Calculated properties

amorphous InGaZnO4 of low density (4.75 g/cm³), O atom (bonded to 1 In, 1 Ga and 1 Zn; 2.60 Å from the defect) at an O vacancy holding two H (charge 0; as two H on metals; the missing O was bonded to 2 In and 1 Ga; nearest metals Ga at 1.7 Å, In at 2.0 Å, In at 2.4 Å, Ga at 3.3 Å and Zn at 3.8 Å) by LAK on r²SCAN geometries (remark: such values missed their lab check; a learned potential made the glass) -> C_Q (e²qQ/h) of ¹⁷O 3.38 MHz